First-principles data

PbTmInCl6 (space group P-31c) by r²SCAN+rVV10 -> nearest-neighbour Tm–Cl distance 2.60 Å, nearest-neighbour Pb–Cl distance 2.89 Å, nearest-neighbour In–Cl distance 3.14 Å
CaZrV<sub>2</sub>O<sub>7</sub> (space group C2) by r²SCAN+U -> valence-band hole effective mass at an angle of 19° to a 3.3 m_e, hole mass 19° off the ab-plane normal 6.4 m_e, m<sub>h</sub>* along b 7.2 m_e
VCoRuZn (space group F-43m) by r2SCAN -> plasma energy ħω_p 1.89 eV, square root of the mean-square Fermi velocity 3.25 ×10⁵ m/s, interconnect figure of merit ρλ 47.1 ×10⁻¹⁶ Ω m²
CoCu<sub>3</sub>In<sub>6</sub> (space group P3m1) by r2SCAN -> nearest-neighbour Co–In distance 2.58 Å, nearest-neighbour Cu–In distance 2.64 Å
Cs<sub>2</sub>AgHgF<sub>6</sub> (space group I4/mmm) by r2SCAN -> Ag spin moment magnitude (with SOC) 0.51 μ_B
HfZr<sub>2</sub>Fe<sub>2</sub>Pd<sub>2</sub>As<sub>4</sub> (space group Pm) by r2SCAN -> Fermi-level DOS projected onto Hf 5d orbitals (per eV per Hf atom) 0.22, Fermi-level DOS projected onto Zr 4d orbitals (per eV per Zr atom) 0.28, Fermi-level DOS projected onto Fe 3d orbitals (per eV per Fe atom) 0.27, Fermi-level DOS projected onto Pd 4d orbitals (per eV per Pd atom) 0.083, Fermi-level DOS projected onto As 4s orbitals (per eV per As atom) 0.004, Fermi-level DOS projected onto As 4p orbitals (per eV per As atom) 0.066
Rh<sub>4</sub>BeSi<sub>2</sub> (space group P4/mmm) by r2SCAN -> absorption cross section per particle volume (C<sub>abs</sub>/V) for a small sphere immersed in water, 400 to 700 nm 19 μm²/μm³, absorption cross section per particle volume (C<sub>abs</sub>/V) for a small sphere immersed in water, 700 to 1350 nm 7.4 μm²/μm³
Rb4NaHg3F12 (space group Im-3m) by r2SCAN -> calculated band gap E<sub>g</sub> 0.00 eV
Ti<sub>2</sub>Mo<sub>13</sub> (space group P-1) by r2SCAN -> principal EFG component V<sub>zz</sub> at the Ti site 0.48 ×10²¹ V/m², quadrupole asymmetry parameter for titanium 0.52, size of the Ti NMR quadrupolar coupling C<sub>Q</sub> 2.85 MHz, highest-frequency Ti NQR line 0.594 MHz
Mg<sub>8</sub>RuIn<sub>2</sub> (space group Immm) by r2SCAN -> interband part of Im ε(ω) at a photon energy of 3 eV 14, interband part of Im ε(ω) at a photon energy of 5 eV 2.7
Mg<sub>2</sub>Sn<sub>2</sub>As<sub>3</sub>P (space group C2) by r²SCAN+rVV10 -> B/G 2.23, speed of sound (longitudinal) 4.65 km/s, transverse elastic wave velocity v<sub>t</sub> 2.47 km/s, mean acoustic wave velocity 2.76 km/s, θ<sub>D</sub> 275 K, minimum lattice thermal conductivity 0.60 W m-1 K-1
Li<sub>2</sub>LaTcN<sub>4</sub> (space group Pmn2<sub>1</sub>) by r2SCAN -> electron effective mass for density of states calculations 6.2 m_e, effective conduction band density of states (300 K) 3.9e+20 cm⁻³, splitting between the lowest and second-lowest conduction bands 0.00 eV, m<sub>h</sub> 1.4 m_e, density of states effective mass of holes 1.8 m_e, valence band effective density of states N<sub>v</sub> at 300 K 6.3e+19 cm⁻³
CsKZrSe3 (space group C2/c) by r²SCAN+rVV10 -> electron effective mass for density of states calculations 3.0 m_e, effective conduction band density of states (300 K) 1.3e+20 cm⁻³, splitting between the lowest and second-lowest conduction bands 0.26 eV, m<sub>h</sub> 1.3 m_e, density of states effective mass of holes 2.3 m_e, valence band effective density of states N<sub>v</sub> at 300 K 8.5e+19 cm⁻³
Y<sub>6</sub>SnAs<sub>2</sub>Te<sub>3</sub> (space group C2/m) by r²SCAN+rVV10 -> plasma energy ħω_p 3.51 eV, square root of the mean-square Fermi velocity 6.23 ×10⁵ m/s, interconnect figure of merit ρλ 26.3 ×10⁻¹⁶ Ω m², lowest plasma frequency ω<sub>p</sub> 2.94 eV, maximum Drude plasma frequency 3.82 eV, ρ × λ (best axis) 21.6 ×10⁻¹⁶ Ω m²
CaNiGa<sub>4</sub> (space group Cmcm) by r2SCAN -> Fermi-level DOS projected onto Ca 3d orbitals (per eV per Ca atom) 0.26, Fermi-level DOS projected onto Ni 3d orbitals (per eV per Ni atom) 0.34, Fermi-level DOS projected onto Ga 4s orbitals (per eV per Ga atom) 0.057, Fermi-level DOS projected onto Ga 4p orbitals (per eV per Ga atom) 0.24
ReOCl<sub>4</sub> (space group P2<sub>1</sub>/c) by r²SCAN+rVV10 -> mean Bader basin volume V<sub>Bader</sub> of Re 12.4 Å^3, mean Bader basin volume V<sub>Bader</sub> of O 17.2 Å^3, mean Bader basin volume V<sub>Bader</sub> of Cl 28.1 Å^3